Computed values

| Compound | System | Functional | Result | experimental value |
|---|---|---|---|---|
| Nb | +1% (001) biaxial strain | PBEsol | in-plane ρλ product 3.894 10⁻¹⁶ Ω m²; ρλ along the c-axis 3.780 10⁻¹⁶ Ω m²; strain energy per atom 2.833 meV atom⁻¹; mean in-plane stress (negative in compression) 2.324 GPa | - |
| akimotoite (MgSiO3) | +6.75% [11-20]/[0001] shear strain | DD-RSH-CAM | calculated band gap 10.3 eV | unstrained MgSiO3 (enstatite, Pbca): band gap 8.8 eV (300 K, normal-incidence specular reflectance) |